Computed values

dimerized Si₀.₅Ge₀.₅(100) (2×1) with one Cl at each end of every dimer, after O adsorption at an areal density of 6.5 atoms per nm², surface unit cell of 1.23 nm² | r2SCAN+rVV10 (remark: a rebuilt layer, which a real surface needn't reach; from a provisional projection; one random arrangement of the alloy) | mean ICOHP of the intact back bonds to Ge, Si before the modification (surface Ge bonded to 1 O of the added atoms): -5.26 eV | mean ICOHP of the intact back bonds to Ge, Si after the modification (surface Ge bonded to 1 O of the added atoms): -5.41 eV